Simulation summary

| Compound | Symmetry | System | Theory | Result |
|---|---|---|---|---|
| Ag3Zn | No. 139 | - | r2SCAN meta-GGA | ab-plane electron-phonon resistivity at 300 K 4.177 uOhm cm; c-axis electron-phonon resistivity at 300 K 4.325 uOhm cm; EPC constant λ 0.299; conduction-electron mean free path at 300 K 20.38 nm |
| HfRuIrAl | No. 216 | +1% uniaxial strain along [111] | GGA-PBEsol | volume per atom 15.2 Å^3/atom |